Computed values

We ran HSE06 ΔSCF on r2SCAN+rVV10 geometries on an N atom (in a molecule with no bond to the surface; bonded to 2 N; accepting an H bond from N) of intact adsorbed benzotriazole on (0001) surface of β-Si3N4 with NH2 and NH coverages of 6.0 and 6.0 nm⁻² (surface coverage 0.67 nm⁻²) (remark: not checked against measurements) and found that its core-level N 1s binding-energy shift (relative to N bonded to 2 N in gaseous benzotriazole) is -1.69 eV.
When an N atom (bonded to 2 C and Ta; one of 3 alike) of intact adsorbed Ta(NMe2)5 on bare monoclinic HfO2(-111) (coverage 0.76 per nm²) is calculated with HSE06 ΔSCF on r2SCAN+rVV10 geometries (remark: not checked against measurements; partly dissociated, with a bond stretched by over 18%), the ΔBE(N 1s) referenced to N with 2 C neighbors and one Ta neighbor in gaseous Ta(NMe2)5, 5-atom average is 0.37 eV.
We ran r2SCAN ΔSCF on r2SCAN+rVV10 geometries on an N atom (in C6H18N3Sn; bonded to 2 C and Sn; one of 3 alike) of the adsorbed product of the step O-H* + Sn(NMe2)4 → O-Sn(NMe2)3* + HNMe2 on amorphous SiO2 with 4.1 OH per nm² (coverage 0.69 per nm²) (remark: not checked against measurements; one small patch, and a learned potential made the glass; the surface is metastable, as it has a lower form; the product may have lower forms) and found that its N 1s XPS peak shift in binding energy, referenced to the N site bonded to 2 C and Sn in the gas-phase TDMASn precursor is 0.62 eV, its N 1s core-level shift in the initial-state approximation, referenced to N bonded to 2 C and Sn in gaseous tetrakis(dimethylamino)tin is 1.30 eV and its ΔEFS, final-state part of the N 1s CLS referenced to N bound to 2 C and Sn in gaseous Sn(N(CH3)2)4 is -0.68 eV.
When a Si atom occupying a Ga lattice site adjacent to a Cd atom occupying a Ga lattice site in GaN (gallium(III) nitride) (charge 0, atom: N with 1 Si at 1.73 Å, 2 Ga at 1.95 to 1.96 Å and 1 Cd at 2.23 Å, 1.7 Å from the defect) is calculated with PBEsol ΔSCF on r2SCAN geometries (remark: such values missed their lab check), the ΔEB(N 1s) relative to the perfect crystal is -0.08 eV.